Calculated properties

r2SCAN+rVV10 run on Ca₂SnBi₅ [Cmmm] finished: enthalpy of formation = -0.4 eV per atom
r2SCAN+rVV10 run on SnP (tin monophosphide) [P3̄m1] finished: enthalpy of formation = 0.0 eV per atom